Calculated properties

- La₃TiBi₅ in P6₃/mcm: r2SCAN+SOC (remark: doubtful) density of states N(E) averaged over approximately E_F ± 0.4 eV 0.358 states/eV per atom
- TiNbMoGa in P4mm, Ga-site Ge (GeGa), 1 out of 8: r²SCAN density of states N(E) averaged over approximately E_F ± 0.4 eV 0.486 states/eV per atom
- body-centered cubic gold, Al substitutional (AlAu), 1 out of 32: GGA-PBEsol density of states N(E) averaged over approximately E_F ± 0.4 eV 0.287 states/eV per atom
- Cs₂NaNbOF₅ in I4mm: HSE (remark: doubtful: the average over energy may be far from the value at the Fermi level itself, and can even change the other way) density of states N(E) averaged over approximately E_F ± 0.4 eV 0.278 states/eV per atom